Computed values

Hf3ZrO8 in P-4m2, -3% biaxial strain in the (110) plane, other dimensions held by WC => theoretical band gap 4.17 eV
C16H20S2 in P-1 by HSE06+D3(BJ) => theoretical band gap 3.38 eV
Al5Cu2 in I4/mmm, no. 139, biaxial ε∥ = -0.75%, (100) plane by WC => theoretical band gap 0.00 eV
ordered InP0.5As0.5 in P-6m2, no. 187 by hybrid DFT (HSE06) => theoretical band gap 0.00 eV